formula & space group & case & theory & remark & result \\
\hline
amorphous InGaZnO4 of low density (4.75 g/cm³) & - & O atom (bonded to 2 In and 1 Ga at 1.86 to 2.11 Å), defect-free, quenched sample 3 & r2SCAN & such values missed their lab check; a learned potential made the glass & ¹⁷O C_Q 4.95 MHz; η (EFG) 0.12 \\
amorphous gallium-zinc oxide (2:1 Ga:Zn) & - & Ga atom (bonded to 4 O; to 5 O without the defect; 2.21 Å from the defect) at an O vacancy holding two H (charge 0; as two H on metals; the missing O was bonded to 3 Ga; nearest metals Ga at 1.6 Å, Ga at 2.2 Å, Ga at 3.1 Å, Zn at 3.2 Å and Ga at 3.3 Å) & r2SCAN & not checked against measurements; a learned potential made the glass; with the core hole its sign may differ & Ga 1s XPS binding energy shift (initial-state approximation) referenced to the mean of all Ga sites in the defect-free film 0.34 eV; initial-state contribution to the Ga 1s binding energy shift, referenced to the same atom with no defect present 0.36 eV \\
cubic tantalum metal & Im-3m & randomly placed P atoms on Ta sites, 6.0 per 100 lattice sites & PBEsol & - & density of states at the Fermi level 1.0 states/(eV atom) \\
amorphous Si3N4 with surface densities of 4.3 NH2 and 4.3 NH per nm² & - & reaction N-[C4H8O]* + RuCp2 → N-Ru(C5H5)* + [C4H8O]C5H5* (RuCp2 = bis(cyclopentadienyl)ruthenium) at a full inhibitor layer of butanal (bound by butanal → C4H8O*; 0.9 per nm²), 1.16 nm² cell, gas at 10 Pa & transition-state theory on r²SCAN+rVV10 & not checked against measurements; a higher saddle may lie on the way; from a constrained structure, not a true saddle; its edge-sharing tetrahedra may be unusually reactive; one patch of a glass that a learned potential made; the slab has a lower form; with estimated vibrations & log₁₀ of the Arrhenius prefactor for the surface reaction starting from the adsorbed state, in s⁻¹, at 250 °C 11.8; log10(k/s⁻¹) from the adsorbed state at 250 °C -26.2 \\
amorphous HfO2 with 6.7 × 10¹⁴ OH cm⁻² originally, after conversion of 5.0 × 10¹⁴ cm⁻² of them to Cl & - & reaction OH(surface) + 1/2 Cl2(g) → Cl(surface) + 1/2 O2(g) + 1/2 H2(g), 1.20 nm² cell & HSE06//r²SCAN+rVV10 & not checked against measurements; a rebuilt layer, which a real surface needn't reach; one patch of a glass that a learned potential made & mean energy change of the reaction on going from zero to this coverage 1.39 eV \\
CNH on Cu(111) & - & - & optB88-vdW//rev-vdW-DF2 & the same calculation in rev-vdW-DF2 missed its lab check & E_form (ref. CH4(g), NH3(g), H2(g)) 2.63 eV \\
gas-phase reaction Mo(NtBu)2(NMe2)2 + HF → Mo(NtBu)2F(NMe2) + HNMe2 & - & - & ωB97M-V//PBE0-D3(BJ) & not checked against measurements; the reactants first form a complex; the barrier from the reactants' complex may be much higher & enthalpy of activation, ΔH‡, at T = 298 K for a single step, with separated reactants as the zero of enthalpy -24.6 kJ/mol; ΔG^‡ at 298 K, 1 bar for one step, referenced to isolated reactants 21 kJ/mol; ΔG^‡ at 500 K, 1 bar for one step, referenced to isolated reactants 52 kJ/mol; ΔG^‡ at 700 K, 1 bar for one step, referenced to isolated reactants 83 kJ/mol \\
Si27C18O45H54 model of porous organosilicate glass (SiCOH) with two methyls for every three silicon atoms & - & reaction Si-O + HF → Si-F + H-O of one molecule with one Si-O bond, at one 1.63 Å bond picked as typical, with the attacked Si bonded to 3 O and 1 C, and the leaving O to 2 Si at an angle of 133° to the bond & transition-state theory on r²SCAN+rVV10 & not checked against measurements; the glass is a bond-switching model; may be several orders of magnitude too high; no tunnelling or back reaction & log10 of the first-order rate constant in s⁻¹ at 25 °C for a molecule adjacent to the bond -9.7; log10 of the rate in s⁻¹, normalized per bond, at the equilibrium gas loading for 1 bar and 25 °C -9.9 \\
wurtzite AlN with Lu on 16.7% of the cation sites & - & stress-free, one quasi-random Al40Lu8N48 cell, single domain & LDA & the same calculation in r2SCAN+rVV10 missed its lab check & piezo coefficient d33 11.6 pm/V; piezo coefficient d31 -4.7 pm/V; piezo coefficient d15 -3.5 pm/V; d33,f (clamped film, along c) 7.23 pm/V \\
Mo vacancy on Al/Mo-terminated A15 Mo3Al(211) & - & ideal cut, lowest-energy termination & RPBE & the same calculation in r2SCAN missed its lab check on pure metals' adatoms; this ideal face wouldn't be stable in equilibrium & migration energy perpendicular to [01-1] 1.82 eV; activation energy Q for diffusion transverse to [01-1], formation plus migration, at exact stoichiometry and 300 °C 2.13 eV \\
dissociative attachment (e + CdBr → Cd + Br⁻, gas phase) & - & - & PBE0-D3(BJ)//ωB97X-D3(BJ) & not checked against measurements & thermodynamic energy threshold E_thr at 0 K -1.66 eV \\
the gas-phase dissociative ionization e⁻ + GaH3(C2H4) → GaH2(C2H4) + H⁺ + 2 e⁻ & - & - & ωB97M-V//ωB97X-D3(BJ) & not checked against measurements & thermodynamic energy threshold E_thr at 0 K 16.44 eV \\
the gas-phase dissociative electron attachment e⁻ + S(OH)2 → S(OH) + OH⁻ & - & - & ωB97M-V//ωB97X-D3(BJ) & not checked against measurements & thermodynamic energy threshold E_thr at 0 K 1.47 eV \\
rutile TiO2 with 2 Ti replaced by Al and 2 by Sb in a supercell of 8 formula units & - & lowest arrangement found, stress-free, space group Cmmm & r²SCAN+rVV10 & not checked against measurements & largest deviation of O from its ideal lattice site 0.05 angstrom \\
amorphous indium gallium zinc oxide (In:Ga:Zn = 1:4:1 in atomic ratio) with interstitial fluorine & - & at a site where it rests at charge -1 as a fluoride ion, with F bonded to Ga at 2.07 Å, Ga at 2.24 Å, In at 2.35 Å, Fermi level at the conduction band minimum, against ½F2 & HSE06 & a learned potential made the glass; not checked against measurements; one site in one model & defect formation energy, q = -1 -3.05 eV \\
non-crystalline In–Ga–Zn oxide with [In]:[Ga]:[Zn] = 2:1:2 & - & In atom (bonded to 6 O at 2.07 to 2.64 Å), defect-free, quenched sample 4 & r2SCAN & such values missed their lab check, which had only other elements; a learned potential made the glass & C_Q (e²qQ/h) of ¹¹⁵In 156 MHz; η (EFG) 0.66 \\
zincblende Al0.75Sc0.25N with 4.17% In cation substitution & - & stress-free, one quasi-random Al34Sc12In2N48 cell & HSE06 on r²SCAN+rVV10 geometries & not checked against measurements & ΔE vs. wurtzite (B4) 101.1 meV per formula unit \\
excess Cu atom in non-crystalline GeSe2 & - & charge -1, mean over cells' lowest sites & r2SCAN & a learned potential made the glass; the guest binds to a flaw of the glass in some cells & Bader charge of Cu 0.39 e; net spin moment 0 μ_B \\
HfSiO4 & I41/amd & vacancy of Si, net spin 3 μB at charge +1 and 2 μB at charge 0 & r2SCAN & the same atoms are lower as another defect; the spin is unsure; such energies were too low in their lab check & vertical emission energy for radiative electron capture at charge state +1 4.18 eV; optical ionization energy (vertical) for hole detrapping from charge +1 1.81 eV \\
the gas-phase dissociative electron attachment e⁻ + SiClI3 → SiI3 + Cl⁻ & - & - & PBE0-D3(BJ)//ωB97X-D3(BJ) & not checked against measurements & thermodynamic energy threshold E_thr at 0 K 0.66 eV \\
fluorinated β-Ga2O3(010), θ(F) = 11.6 nm⁻² & - & ligand transfer F* + AlH(CH3)2 → H* + AlF(CH3)2, which hands H to a top Ga atom (originally bonded to 3 F and 2 O), 1.37 nm² cell & rev-vdW-DF2//r²SCAN+rVV10 & not checked against measurements; the surface is metastable, as it has a lower form & reactant adsorption energy before reaction (negative means binding) -2.50 eV; E_rxn, isolated reactants to isolated products -1.29 eV; ΔE from separated reactants to adsorbed products, prior to desorption -2.17 eV; energy to desorb the gaseous product 0.89 eV \\
gaseous CH2BrI & - & name: bromoiodomethane & CCSD(T)//ωB97X-D3(BJ) & not checked against measurements & IE_ad (rearranged cation structure) 9.52 eV; adiabatic electron affinity (AEA) with the anion as a loose complex of fragments 1.12 eV; vertical detachment energy of the anion (weakly bound fragments) 3.21 eV \\
gaseous BOBr & - & name: bromooxoboron & ωB97M-V//ωB97X-D3(BJ) & not checked against measurements & vertical IP 12.12 eV; IE_ad 12.03 eV; adiabatic electron affinity 0.38 eV; VDE (anion) 2.14 eV \\
amorphous indium-gallium oxide (3:1 In:Ga) & - & O atom (bonded to 3 In; to 4 In without the defect; 3.09 Å from the defect) at interstitial H (charge -1; as H on metal; nearest metals Ga at 1.5 Å, In at 2.3 Å, In at 2.5 Å, In at 3.3 Å and Ga at 3.4 Å) & r2SCAN & such values missed their lab check; a learned potential made the glass; usually not the lowest form at this charge; includes a lasting rearrangement of the glass & ¹⁷O C_Q 3.44 MHz; η (EFG) 0.20 \\